According to PBE0-D3(BJ)/SMD//B3LYP-D4, the aqueous cleavage of the Si-C bond of Si(OH)3-CH2SiH3 (a cluster model of SiC or SiCO) by water (6 further explicit waters, in pure water, associative path) (remark: this method missed its lab check) has a G_rel of the reactant complex (RC) at 25 °C, with the infinitely separated reactants set to zero of 1.3 kJ mol⁻¹, a ΔG of the adduct intermediate with respect to the separate reactants at 25 °C of 64.4 kJ mol⁻¹, a ΔG(25 °C) for separated reactants → TS2 (2 H transfers accompanying Si–C cleavage) of 166.2 kJ mol⁻¹ and a free energy of the product complex with respect to the isolated reactants at 25 °C of -68.6 kJ mol⁻¹.
At the LC-ωPBE-D3(BJ)/SMD//B3LYP-D4 level, the aqueous cleavage of the Si-Cl bond of Si(SiH3)3-Cl (a cluster model of silicon after a halogen's etch) by HF2⁻ (1 further explicit water, etchant at 1 mol/L, associative path) (remark: this method missed its lab check; with so few waters the separated reactants lie too high, so the etchant seems too reactive) shows a G_rel of the reactant complex (RC) at 25 °C, with the infinitely separated reactants set to zero of 22.3 kJ mol⁻¹, a relative Gibbs energy of TS1 (Si-F formation, 25 °C, separated reactants taken as zero) of 26.0 kJ mol⁻¹, a ΔG of the adduct intermediate with respect to the separate reactants at 25 °C of 2.0 kJ mol⁻¹ and a free energy of the product complex with respect to the isolated reactants at 25 °C of -9.0 kJ mol⁻¹.
According to ωB97M-V/SMD//B3LYP-D4, the aqueous-phase reaction of H2O with Si(SiH3)F2-SiH3 (Si cluster model) that breaks the Si-Si bond (without additional explicit water molecules, etchant 1 mol L⁻¹, direct path (no adduct)) (remark: this method missed its lab check) has a G_rel of the reactant complex (RC) at 25 °C, with the infinitely separated reactants set to zero of 10.7 kJ mol⁻¹, a ΔG_TS (relative to separated reactants, Si-O formation, Si-Si cleavage, H transfer, T = 25 °C) of 137.8 kJ mol⁻¹ and a free energy of the product complex with respect to the isolated reactants at 25 °C of -106.1 kJ mol⁻¹.
According to PBE0-D3(BJ)/SMD//B3LYP-D4, the aqueous oxidation of the Si-Sb bond of SiH2(OH)-SbH2 (a cluster model of antimony-doped silicon) by H2O2 with HCl (3 extra explicit H2O, preassociated etchant at 1 mol/L, multistep oxidation) (remark: this method missed its lab check) has a G_rel of the reactant complex (RC) at 25 °C, with the infinitely separated reactants set to zero of 14.0 kJ mol⁻¹, a ΔG‡(TS1) vs. separated reactants (Si–O formation + H transfer, 25 °C) of 63.1 kJ mol⁻¹, a ΔG of the adduct intermediate with respect to the separate reactants at 25 °C of 45.8 kJ mol⁻¹, a TS2 Gibbs energy relative to the reactant asymptote, Sb-O forming, Si-Sb breaking, O-O breaking, 3 H transfers, 25 °C of 78.9 kJ mol⁻¹ and a free energy of the product complex with respect to the isolated reactants at 25 °C of -428.9 kJ mol⁻¹.
At the r2SCAN-D4/SMD//B3LYP-D4 level, neutral aqueous hydrolysis of In(OH)2(H2O)–AsH2 (a cluster mimicking InAs) at the In–As bond (+3 explicit H2O, pure H2O, hydrolysis) (remark: this method missed its lab check; includes the metal's uptake of water; the metal may hold too few waters) shows a G_rel of the reactant complex (RC) at 25 °C, with the infinitely separated reactants set to zero of -17.9 kJ mol⁻¹, a ΔG of TS2 vs. separated reactants (In–As cleavage, 25 °C) of 37.9 kJ mol⁻¹ and a free energy of the product complex with respect to the isolated reactants at 25 °C of 33.2 kJ mol⁻¹.
At the PBE0-D3(BJ)/SMD//B3LYP-D4 level, the aqueous cleavage of the Si-O bond of SiF-O at a corner of the prism Si6O9, on the edge between its two triangles, whose other corners bear H (a cluster model of SiO2) by OH⁻ (microsolvated by 3 extra waters, 1 mol/L etchant, associative route) (remark: this method missed its lab check) shows a G_rel of the reactant complex (RC) at 25 °C, with the infinitely separated reactants set to zero of 38.1 kJ mol⁻¹, a ΔG‡(TS1) vs. separated reactants (Si–O formation + H transfer, 25 °C) of 50.2 kJ mol⁻¹, a ΔG of the adduct intermediate with respect to the separate reactants at 25 °C of -39.4 kJ mol⁻¹, a ΔG of TS2 vs. separated reactants (Si–O cleavage, 25 °C) of 5.0 kJ mol⁻¹ and a free energy of the product complex with respect to the isolated reactants at 25 °C of -45.3 kJ mol⁻¹.
At the ωB97M-V/SMD//B3LYP-D4 level, the aqueous cleavage of the Si-Si bond of Si(SiH3)(OH)2-SiH3 (a cluster model of silicon) by HF (1 further explicit water, etchant at 1 mol/L, associative path) (remark: this method missed its lab check) shows a G_rel of the reactant complex (RC) at 25 °C, with the infinitely separated reactants set to zero of 21.5 kJ mol⁻¹, a ΔG(separated reactants → TS1) for Si-F formation with 2 H transfers at 25 °C of 72.0 kJ mol⁻¹, a ΔG of the adduct intermediate with respect to the separate reactants at 25 °C of 50.0 kJ mol⁻¹, a Gibbs energy ΔG of the second TS (silicon–silicon bond cleavage and hydrogen transfer) relative to the separate reactants at 25 °C of 88.6 kJ mol⁻¹ and a free energy of the product complex with respect to the isolated reactants at 25 °C of -118.2 kJ mol⁻¹.
At the LC-ωPBE-D3(BJ)/SMD//B3LYP-D4 level, HF-mediated W–O bond scission in the WO3 model cluster WO2(OH)-OWO2OH in water (with 2 extra explicit water molecules and 1 M etchant, route where the new group first attaches to the metal) (remark: this method missed its lab check; includes the metal's uptake of water; the metal may hold too few waters; forms with a further bridge, which can be much lower, were left out) shows a G_rel of the reactant complex (RC) at 25 °C, with the infinitely separated reactants set to zero of -9.1 kJ mol⁻¹, a ΔG‡(TS1) vs. separated reactants (W–F formation + H transfer, 25 °C) of -2.5 kJ mol⁻¹, a free energy of intermediate 1 (bond not yet cleaved, new ligand other than water bound to the metal) at 25 °C with respect to the separated reactants of -41.3 kJ mol⁻¹, a free energy of the second transition state (2 hydrogen transfers) with respect to the isolated reactants at 25 °C of 1.9 kJ mol⁻¹, a Gibbs free energy change at 25 °C from the separated reactants to the second intermediate, with the bond intact and a new non-water ligand on the metal center of -28.3 kJ mol⁻¹ and a free energy of the product complex with respect to the isolated reactants at 25 °C of -22.6 kJ mol⁻¹.
At the PBE0-D3(BJ)/SMD//B3LYP-D4 level, the reaction in which aqueous acid, as H3O⁺, hydrolyzes the Sn–N bond of a SnF3-NHSn(OH)3 cluster mimicking an oxidized tin nitride surface (with 3 extra water molecules treated explicitly, 1 mol L⁻¹ etchant, via hydrolysis) (remark: this method missed its lab check; includes the metal's uptake of water; the metal may hold too few waters; forms with a further bridge, which can be much lower, were left out) shows a G_rel of the reactant complex (RC) at 25 °C, with the infinitely separated reactants set to zero of -157.0 kJ mol⁻¹, a Gibbs free energy of the TS relative to separated reactants, Sn-N cleavage with H transfer, at 25 °C of -68.2 kJ mol⁻¹ and a free energy of the product complex with respect to the isolated reactants at 25 °C of -170.2 kJ mol⁻¹.
According to r2SCAN-D4/SMD//B3LYP-D4, the aqueous cleavage of the Si-O bond of Si(OH)3-OSi(CH3)3 (a cluster model of a silylated oxide or low-k film) by HF (3 further explicit waters, etchant at 1 mol/L, associative path) (remark: this method missed its lab check) has a G_rel of the reactant complex (RC) at 25 °C, with the infinitely separated reactants set to zero of 10.0 kJ mol⁻¹, a ΔG(separated reactants → TS1) for Si-F formation with 2 H transfers at 25 °C of 53.6 kJ mol⁻¹, a ΔG of the first intermediate (adduct) vs. separated reactants at 25 °C of 45.2 kJ mol⁻¹, a ΔG(separated reactants → adduct Int2) at 25 °C of 34.4 kJ mol⁻¹, a G(TS3, Si-O breaking) − ΣG(isolated reactants) at 25 °C of 41.8 kJ mol⁻¹ and a free energy of the product complex with respect to the isolated reactants at 25 °C of 8.9 kJ mol⁻¹.
According to PBE0-D3(BJ)/SMD//B3LYP-D4, the breaking of the germanium-germanium bond in Ge(GeH3)(OH)2-GeH3 (a molecular model of germanium) by the OH⁻ ion in water (with 1 more explicit water and 1 M etchant, adduct-forming associative path) (remark: this method missed its lab check; with so few waters the separated reactants lie too high, so the etchant seems too reactive) has a G_rel of the reactant complex (RC) at 25 °C, with the infinitely separated reactants set to zero of -13.9 kJ mol⁻¹, a ΔG‡(TS1) vs. separated reactants (Ge–O formation + H transfer, 25 °C) of 16.7 kJ mol⁻¹, a ΔG of the first intermediate (adduct) vs. separated reactants at 25 °C of 11.6 kJ mol⁻¹, a free energy of the second transition state (Ge–Ge bond breaking) with respect to the isolated reactants at 25 °C of 30.0 kJ mol⁻¹, a second-intermediate free energy referenced to the free reactants (bond broken, entering group bonded to the centre, 25 °C) of 22.0 kJ mol⁻¹ and a G(TS3, H transfer) − G(isolated reactants) at 25 °C of 46.8 kJ mol⁻¹.
At the ωB97M-V/C-PCM//B3LYP-D4 level, Si-C scission of Si(OH)3-CH2F by undissociated HF in water, modelling a low-k film before or after plasma exposure (microsolvated by 3 extra waters, 1 mol/L etchant, associative route) (remark: this method missed its lab check) shows a G_rel of the reactant complex (RC) at 25 °C, with the infinitely separated reactants set to zero of 17.3 kJ mol⁻¹, a ΔG‡(TS1) vs. separated reactants (Si–F formation + H transfer, 25 °C) of 56.8 kJ mol⁻¹, a ΔG of the adduct intermediate with respect to the separate reactants at 25 °C of 31.4 kJ mol⁻¹, a ΔG of TS2 vs. separated reactants (Si–C cleavage + H transfer, 25 °C) of 150.2 kJ mol⁻¹ and a free energy of the product complex with respect to the isolated reactants at 25 °C of -112.4 kJ mol⁻¹.
At the PBE0-D3(BJ)/SMD//B3LYP-D4 level, Si-C bond breaking by the HF/H3O⁺ pair in the water-solvated Si(OH)F2-CH3 cluster model of a low-dielectric-constant organosilicate (1 M pre-complexed etchant, +3 explicit H2O, associative route) (remark: this method missed its lab check) shows a G_rel of the reactant complex (RC) at 25 °C, with the infinitely separated reactants set to zero of 22.9 kJ mol⁻¹, a ΔG‡(TS1) vs. separated reactants (Si–F formation + H transfer, 25 °C) of 55.0 kJ mol⁻¹, a ΔG of the adduct intermediate with respect to the separate reactants at 25 °C of 47.8 kJ mol⁻¹, a free-energy barrier height of TS2 vs. free reactants (Si–O made, Si–C broken, H transferred), 25 °C of 149.1 kJ mol⁻¹ and a free energy of the product complex with respect to the isolated reactants at 25 °C of -55.9 kJ mol⁻¹.
According to DLPNO-CCSD(T)/CBS//B3LYP-D4 plus ωB97M-V/SMD solvation, the aqueous cleavage of the Hf-N bond of HfF3-NH2 (a cluster model of the oxidised surface of a nitride of Hf) by HF (3 further explicit waters, etchant at 1 mol/L, a path on which the metal first binds the new group) (remark: this method missed its lab check; includes the metal's uptake of water; the metal may hold too few waters) has a G_rel of the reactant complex (RC) at 25 °C, with the infinitely separated reactants set to zero of -155.0 kJ mol⁻¹, a ΔG‡(TS1) vs. separated reactants (Hf–F formation + H transfer, 25 °C) of -113.3 kJ mol⁻¹, a ΔG(separated reactants → intermediate) at 25 °C, with the bond still intact and a new ligand other than water on the metal of -197.4 kJ mol⁻¹, a ΔG of TS2 vs. separated reactants (Hf–N cleavage, 25 °C) of -150.5 kJ mol⁻¹ and a free energy of the product complex with respect to the isolated reactants at 25 °C of -205.1 kJ mol⁻¹.
According to r2SCAN-D4/SMD//B3LYP-D4, Sn(OH)F2–OSn(OH)3 + H3O⁺(aq) (Sn–O acid hydrolysis, SnO2 cluster model) (with 3 extra water molecules treated explicitly, 1 mol L⁻¹ etchant, via hydrolysis) (remark: this method missed its lab check; includes the metal's uptake of water; the metal may hold too few waters; forms with a further bridge, which can be much lower, were left out) has a G_rel of the reactant complex (RC) at 25 °C, with the infinitely separated reactants set to zero of -142.3 kJ mol⁻¹, a ΔG_TS relative to the free reactants for Sn–O bond scission at 25 °C of -79.6 kJ mol⁻¹ and a free energy of the product complex with respect to the isolated reactants at 25 °C of -107.5 kJ mol⁻¹.
According to ωB97M-V/C-PCM//B3LYP-D4, the aqueous cleavage of the Si-N bond of Si(SiH3)3-NHSiH3 (a cluster model of silicon-rich nitride) by HF with H3O⁺ (3 further explicit waters, etchant at 1 mol/L, its parts already together, associative path) (remark: this method missed its lab check) has a G_rel of the reactant complex (RC) at 25 °C, with the infinitely separated reactants set to zero of 9.2 kJ mol⁻¹, a ΔG(separated reactants → TS1) for Si-F formation with 2 H transfers at 25 °C of 11.1 kJ mol⁻¹, a ΔG of the adduct intermediate with respect to the separate reactants at 25 °C of -1.6 kJ mol⁻¹ and a free energy of the product complex with respect to the isolated reactants at 25 °C of -51.3 kJ mol⁻¹.
At the ωB97M-V/C-PCM//B3LYP-D4 level, the cleavage of the Si–Si bond in the Si cluster model Si(OH)3-SiH2F by HF in water (microsolvated by 3 extra waters, 1 mol/L etchant, associative route) (remark: this method missed its lab check) shows a G_rel of the reactant complex (RC) at 25 °C, with the infinitely separated reactants set to zero of 22.0 kJ mol⁻¹, a ΔG(separated reactants → TS1) for Si-F formation with 2 H transfers at 25 °C of 53.2 kJ mol⁻¹, a ΔG of the first intermediate (adduct) vs. separated reactants at 25 °C of 32.9 kJ mol⁻¹, a free energy of the second transition state (Si–Si bond breaking) with respect to the isolated reactants at 25 °C of 85.1 kJ mol⁻¹, a second-intermediate free energy referenced to the free reactants (bond broken, entering group bonded to the centre, 25 °C) of 59.1 kJ mol⁻¹ and a G(TS3, 3 H transfers) − ΣG(isolated reactants) at 25 °C of 60.2 kJ mol⁻¹.
According to r2SCAN-D4/SMD//B3LYP-D4, the Si-O bond of Si(OH)2-O in the Si(OH)2O(SiH2O)4 ring broken by aqueous H3PO4 plus H3O⁺, as a cluster model of SiO2 (1 M pre-complexed etchant, +3 explicit H2O, associative route) (remark: this method missed its lab check) has a G_rel of the reactant complex (RC) at 25 °C, with the infinitely separated reactants set to zero of 19.2 kJ mol⁻¹, a relative Gibbs energy of TS1 (Si-O formation, 25 °C, separated reactants taken as zero) of 64.2 kJ mol⁻¹, a ΔG of the first intermediate (adduct) vs. separated reactants at 25 °C of 48.7 kJ mol⁻¹, a relative Gibbs energy of TS2 (hydrogen transfer, 25 °C, separated reactants as zero) of 56.5 kJ mol⁻¹, a ΔG(separated reactants → adduct Int2) at 25 °C of 60.4 kJ mol⁻¹ and a free energy of the product complex with respect to the isolated reactants at 25 °C of 31.0 kJ mol⁻¹.
At the LC-ωPBE-D3(BJ)/SMD//B3LYP-D4 level, the aqueous cleavage of the Si-N bond of Si(CH3)2(NH2)-NHSiH3 (a cluster model of SiCN) by H2PO4⁻ (3 further explicit waters, etchant at 1 mol/L, associative path) (remark: this method missed its lab check) shows a G_rel of the reactant complex (RC) at 25 °C, with the infinitely separated reactants set to zero of 0.1 kJ mol⁻¹, a relative Gibbs energy of TS1 (Si-O formation, 25 °C, separated reactants taken as zero) of 38.9 kJ mol⁻¹, a ΔG of the first intermediate (adduct) vs. separated reactants at 25 °C of -6.7 kJ mol⁻¹, a relative Gibbs energy of TS2 (hydrogen transfer, 25 °C, separated reactants as zero) of 12.8 kJ mol⁻¹, a ΔG(separated reactants → adduct Int2) at 25 °C of -10.5 kJ mol⁻¹ and a G(TS3, Si-N breaking) − ΣG(isolated reactants) at 25 °C of -0.3 kJ mol⁻¹.
At the r2SCAN-D4/SMD//B3LYP-D4 level, neutral-water hydrolysis of the Si-N bond of Si(NH2)2-NH in the Si(NH2)2NH(SiH2NH)3 ring (a silicon nitride cluster) (associative mechanism, in pure water, 3 extra water molecules treated explicitly) (remark: this method missed its lab check) shows a G_rel of the reactant complex (RC) at 25 °C, with the infinitely separated reactants set to zero of 7.3 kJ mol⁻¹, a relative Gibbs energy of TS1 (Si-O formation, 25 °C, separated reactants taken as zero) of 73.6 kJ mol⁻¹, a ΔG of the first intermediate (adduct) vs. separated reactants at 25 °C of -9.3 kJ mol⁻¹, a relative Gibbs energy of TS2 (hydrogen transfer, 25 °C, separated reactants as zero) of 32.7 kJ mol⁻¹, a ΔG(separated reactants → adduct Int2) at 25 °C of 30.9 kJ mol⁻¹ and a ΔG(INT3, adduct) vs. separated reactants at 25 °C of 12.7 kJ mol⁻¹.
At the LC-ωPBE-D3(BJ)/SMD//B3LYP-D4 level, the aqueous cleavage of the Si-H bond of SiH2(NH2)-H (a cluster model of hydrogen-rich nitride or polysilazane) by water (associative mechanism, in pure water, 3 extra water molecules treated explicitly) (remark: this method missed its lab check) shows a G_rel of the reactant complex (RC) at 25 °C, with the infinitely separated reactants set to zero of 14.5 kJ mol⁻¹, a ΔG(separated reactants → TS1) for Si-O formation with 4 H transfers at 25 °C of 63.0 kJ mol⁻¹, a ΔG of the adduct intermediate with respect to the separate reactants at 25 °C of -13.1 kJ mol⁻¹, a TS2 free energy referenced to the infinitely separated reactants (Si–H bond rupture and 2-fold H transfer, 25 °C) of 86.7 kJ mol⁻¹ and a free energy of the product complex with respect to the isolated reactants at 25 °C of -89.5 kJ mol⁻¹.
According to r2SCAN-D4/SMD//B3LYP-D4, H3PO4-assisted hydrolysis of the Si-O bond of Si(CH2CH2CF3)(OH)2-OSiH3 in water (cluster model of a low-k film or silane monolayer) (microsolvated by 3 extra waters, 1 mol/L etchant, associative route) (remark: this method missed its lab check) has a G_rel of the reactant complex (RC) at 25 °C, with the infinitely separated reactants set to zero of 26.8 kJ mol⁻¹, a ΔG of the first intermediate (adduct) vs. separated reactants at 25 °C of 74.1 kJ mol⁻¹, a ΔG(separated reactants → adduct Int2) at 25 °C of 82.9 kJ mol⁻¹, a ΔG(TS3, Si–O cleavage + H transfer) vs. separated reactants at 25 °C of 81.4 kJ mol⁻¹ and a free energy of the product complex with respect to the isolated reactants at 25 °C of 37.6 kJ mol⁻¹.
According to r2SCAN-D4/SMD//B3LYP-D4, Sc(OH)2(H2O)–OSc(OH)2(H2O) + H3O⁺(aq) (Sc–O acid hydrolysis, Sc2O3 cluster model) (with 3 extra water molecules treated explicitly, 1 mol L⁻¹ etchant, via hydrolysis) (remark: this method missed its lab check; includes the metal's uptake of water; the metal may hold too few waters; forms with a further bridge, which can be much lower, were left out) has a G_rel of the reactant complex (RC) at 25 °C, with the infinitely separated reactants set to zero of -120.3 kJ mol⁻¹, a ΔG_TS relative to the free reactants for Sc–O bond scission at 25 °C of -77.6 kJ mol⁻¹ and a free energy of the product complex with respect to the isolated reactants at 25 °C of -90.2 kJ mol⁻¹.
At the LC-ωPBE-D3(BJ)/SMD//B3LYP-D4 level, H3PO4-mediated Al–P bond scission in the AlP model cluster Al(OH)2(H2O)-PH2 in water (with 3 extra explicit water molecules and 1 M etchant, route where the new group first attaches to the metal) (remark: this method missed its lab check; includes the metal's uptake of water; the metal may hold too few waters) shows a G_rel of the reactant complex (RC) at 25 °C, with the infinitely separated reactants set to zero of -15.8 kJ mol⁻¹, a free energy of intermediate 1 (bond not yet cleaved, new ligand other than water bound to the metal) at 25 °C with respect to the separated reactants of -0.2 kJ mol⁻¹, a Gibbs free energy change at 25 °C from the separated reactants to the second intermediate, with the bond intact and a new non-water ligand on the metal center of -39.6 kJ mol⁻¹, a G(TS3, H transfer) − G(isolated reactants) at 25 °C of -17.6 kJ mol⁻¹, a Gibbs energy ΔG at 25 °C of the third intermediate referenced to the separated reactants (uncleaved bond, new ligand other than water at the metal centre) of -99.3 kJ mol⁻¹ and a free energy of the product complex with respect to the isolated reactants at 25 °C of -116.7 kJ mol⁻¹.
According to LC-ωPBE-D3(BJ)/SMD//B3LYP-D4, the aqueous cleavage of the Si-O bond of SiF-O at a corner of the prism Si6O9, on the edge between its two triangles, whose other corners bear H (a cluster model of SiO2) by HF with H3O⁺ (1 M pre-complexed etchant, +3 explicit H2O, associative route) (remark: this method missed its lab check) has a G_rel of the reactant complex (RC) at 25 °C, with the infinitely separated reactants set to zero of 37.3 kJ mol⁻¹, a ΔG‡(TS1) vs. separated reactants (Si–F formation + H transfer, 25 °C) of 60.2 kJ mol⁻¹, a ΔG of the adduct intermediate with respect to the separate reactants at 25 °C of 48.4 kJ mol⁻¹, a Gibbs free energy of TS2 (Si–O bond cleavage with H transfer) relative to the separated reactants at 25 °C of 69.2 kJ mol⁻¹ and a free energy of the product complex with respect to the isolated reactants at 25 °C of 27.9 kJ mol⁻¹.
At the r2SCAN-D4/SMD//B3LYP-D4 level, the cleavage of the Si–Si bond in the Si cluster model Si(OH)3-SiH(SiH3)2 by aqueous HF2⁻ (microsolvated by 3 extra waters, 1 mol/L etchant, associative route) (remark: this method missed its lab check) shows a G_rel of the reactant complex (RC) at 25 °C, with the infinitely separated reactants set to zero of -0.8 kJ mol⁻¹, a relative Gibbs energy of TS1 (Si-F formation, 25 °C, separated reactants taken as zero) of 44.1 kJ mol⁻¹, a ΔG of the first intermediate (adduct) vs. separated reactants at 25 °C of 19.3 kJ mol⁻¹, a free energy of the second transition state (Si–Si bond breaking) with respect to the isolated reactants at 25 °C of 40.1 kJ mol⁻¹, a second-intermediate free energy referenced to the free reactants (bond broken, entering group bonded to the centre, 25 °C) of -6.0 kJ mol⁻¹ and a G(TS3, H transfer) − G(isolated reactants) at 25 °C of 1.9 kJ mol⁻¹.
According to PBE0-D3(BJ)/SMD//B3LYP-D4, Si-H scission in SiH(CH3)2-H, a cluster model of hydrogen-rich SiC or SiCO, by OH⁻ in water (microsolvated by 3 extra waters, 1 mol/L etchant, associative route) (remark: this method missed its lab check) has a G_rel of the reactant complex (RC) at 25 °C, with the infinitely separated reactants set to zero of 27.6 kJ mol⁻¹, a relative Gibbs energy of TS1 (Si-O formation, 25 °C, separated reactants taken as zero) of 75.5 kJ mol⁻¹, a ΔG of the first intermediate (adduct) vs. separated reactants at 25 °C of 71.0 kJ mol⁻¹, a ΔG of TS2 vs. separated reactants (Si–H cleavage, 25 °C) of 77.0 kJ mol⁻¹, a second-intermediate free energy referenced to the free reactants (bond broken, entering group bonded to the centre, 25 °C) of 36.9 kJ mol⁻¹ and a free energy of the product complex with respect to the isolated reactants at 25 °C of -58.8 kJ mol⁻¹.
According to ωB97M-V/SMD//B3LYP-D4, the aqueous cleavage of the Ga-O bond of Ga(OH)2(H2O)-OSn(OH)3 (a cluster model of an oxide of In, Ga, Zn or Sn, such as IGZO or ITO) by HF (3 further explicit waters, etchant at 1 mol/L, a path on which the metal first binds the new group) (remark: this method missed its lab check; includes the metal's uptake of water; the metal may hold too few waters; forms with a further bridge, which can be much lower, were left out) has a G_rel of the reactant complex (RC) at 25 °C, with the infinitely separated reactants set to zero of -72.5 kJ mol⁻¹, a ΔG(separated reactants → TS1) for Ga-F formation with 3 H transfers at 25 °C of -55.4 kJ mol⁻¹, a ΔG of TS2 vs. separated reactants (Ga–O cleavage, 25 °C) of -58.5 kJ mol⁻¹ and a free energy of the product complex with respect to the isolated reactants at 25 °C of -70.5 kJ mol⁻¹.
At the r2SCAN-D4/SMD//B3LYP-D4 level, the aqueous cleavage of the Al-P bond of Al(OH)2(H2O)-PH2 (a cluster model of AlP) by HF (3 further explicit waters, etchant at 1 mol/L, a path on which the metal first binds the new group) (remark: this method missed its lab check; includes the metal's uptake of water; the metal may hold too few waters) shows a G_rel of the reactant complex (RC) at 25 °C, with the infinitely separated reactants set to zero of -25.0 kJ mol⁻¹, a ΔG(separated reactants → TS1) for Al-F formation with 3 H transfers at 25 °C of 12.4 kJ mol⁻¹, a free energy of intermediate 1 (bond not yet cleaved, new ligand other than water bound to the metal) at 25 °C with respect to the separated reactants of -56.4 kJ mol⁻¹, a relative Gibbs energy of TS2 (hydrogen transfer, 25 °C, separated reactants as zero) of -25.0 kJ mol⁻¹, a Gibbs free energy change at 25 °C from the separated reactants to the second intermediate, with the bond intact and a new non-water ligand on the metal center of -99.8 kJ mol⁻¹ and a free energy of the product complex with respect to the isolated reactants at 25 °C of -125.0 kJ mol⁻¹.
At the ωB97M-V/SMD//B3LYP-D4 level, neutral aqueous hydrolysis of InF2(H2O)–OIn(OH)2(H2O) (a cluster mimicking In2O3) at the In–O bond (+3 explicit H2O, pure H2O, hydrolysis) (remark: this method missed its lab check; includes the metal's uptake of water; the metal may hold too few waters; forms with a further bridge, which can be much lower, were left out) shows a G_rel of the reactant complex (RC) at 25 °C, with the infinitely separated reactants set to zero of -75.3 kJ mol⁻¹, a ΔG_TS relative to the free reactants for In–O bond scission at 25 °C of -30.1 kJ mol⁻¹ and a free energy of the product complex with respect to the isolated reactants at 25 °C of -45.4 kJ mol⁻¹.
According to r2SCAN-D4/SMD//B3LYP-D4, the aqueous oxidation of the Si-Ge bond of SiH-Ge at a corner of a ten-atom cage cut from silicon and capped with H, as on a (111) face, with Si elsewhere (a cluster model of SiGe) by peracetic acid (etchant conc. 1 M, single-step oxidation, 3 added explicit H₂O) (remark: this method missed its lab check) has a G_rel of the reactant complex (RC) at 25 °C, with the infinitely separated reactants set to zero of 25.4 kJ mol⁻¹, a transition-state Gibbs free energy relative to separated reactants, Si-O and Ge-O formation, Si-Ge and O-O cleavage and H transfer at 25 °C of 79.8 kJ mol⁻¹ and a free energy of the product complex with respect to the isolated reactants at 25 °C of -360.6 kJ mol⁻¹.
According to DLPNO-CCSD(T)/CBS//B3LYP-D4 plus ωB97M-V/SMD solvation, the aqueous cleavage of the Si-Si bond of SiF3-SiH2CH3 (a cluster model of carbon-doped silicon) by water (associative mechanism, in pure water, 3 extra water molecules treated explicitly) (remark: this method missed its lab check) has a G_rel of the reactant complex (RC) at 25 °C, with the infinitely separated reactants set to zero of 24.8 kJ mol⁻¹, a relative Gibbs energy of TS1 (Si-O formation, 25 °C, separated reactants taken as zero) of 29.5 kJ mol⁻¹, a ΔG of the first intermediate (adduct) vs. separated reactants at 25 °C of 28.7 kJ mol⁻¹, a Gibbs energy at 25 °C of the second transition state, where the silicon–oxygen bond forms, referenced to infinitely separated reactants of 55.0 kJ mol⁻¹, a ΔG(separated reactants → adduct Int2) at 25 °C of 51.0 kJ mol⁻¹ and a Gibbs energy of the third transition state relative to the separated reactants (Si-Si breaks and H transfer, 25 °C) of 146.1 kJ/mol.